zinc-blende BN, N on the B site (N(B)), charge +1, spin 1/2, about C3v symmetry, nucleus: B with 4 N at 1.51 to 1.57 Å, 1.51 Å from the atom with the most spin, mean of 3 alike by r2SCAN on HSE06 geometries (remark: in a test radical the isotropic part was over 25% off the all-electron value) => isotropic hyperfine parameter a for ¹¹B -19.2 MHz, dipolar hyperfine coupling T of ¹¹B (A∥ = a_iso + 2T) 2.41 MHz